DFT results

When monoclinic SnCu₄SiS₆ [Cm] is calculated with HSE06 (remark: doubtful), the orientationally averaged effective hole mass (harmonic average) is 0.979 m_0.